Computed values

| formula | space group | theory | maximum atomic magnetic moment μ_max [Bohr magnetons] | volume magnetization μ0M [T] | magnitude of the spin polarization at the Fermi level [%] | energy advantage of parallel spin alignment over the best alternative arrangement [meV per magnetic atom] | expt. |
|---|---|---|---|---|---|---|---|
| cerium dialuminide (CeAl₂) | No. 141 | DFT (r2SCAN) | 0.99 | 0.00 | 0.00 | -7 | CeAl2 (Fd-3m): ordered moment = 0.53 μB (for Ce) |
| Ni6IrO8 | Fm-3m | DFT (r2SCAN) | 1.59 | 0.08 | 100 | -144 | - |